Computed values

HSE06 hybrid DFT run on O vacancy with added F near the interface of Al2O3 on As-terminated In0.5Ga0.5As(001), 1.0 Å into the amorphous Al2O3 from interface 1, the upper As-terminated (001) face of In0.5Ga0.5As against Al2O3 (remark: one site in one model; shallow levels aren't counted) finished: thermodynamically stable charge state for all Fermi levels in the In0.5Ga0.5As gap = 1 e